Within r2SCAN meta-GGA, hydrogen interstitial at an a-type edge dislocation threading along [0001] in Al1 N1 (space group P6_3mc) (Burgers vector 1/3⟨11-20⟩, line along [0001], glide plane (1-100), core structure: 4 ring, one defect per 10.0 Å of line) (remark: this method missed its lab check in Si; the clean core has a lower form, which was corrected for; the core shifts or is rebuilt, so it depends on the defects' spacing) is found to have a defect–dislocation interaction energy at defect charge q = +1, with attraction counted as positive of 2.21 eV, a defect–dislocation interaction energy at defect charge q = 0, with attraction counted as positive of 3.23 eV and a defect–dislocation interaction energy at defect charge q = -1, with attraction counted as positive of 2.83 eV.
Within r2SCAN+rVV10, an isolated slab with 8 metal-atom layers built from bulk P21/c Hf0.5Zr0.5O2 in the (110) orientation (Hf and Zr ordered on alternate planes, 3 peroxide-forming O added to each side of the 38 Å² slab cell) (remark: not checked against measurements) is found to have a tensile (+) or compressive (−) surface stress along the cell's 5.27 Å axis of -2.69 N/m, a surface stress perpendicular to the 5.27 Å cell edge (tensile positive) of -0.81 N/m and a magnitude of the shear component of the surface stress along the 5.27 Å axis of 0.59 N/m.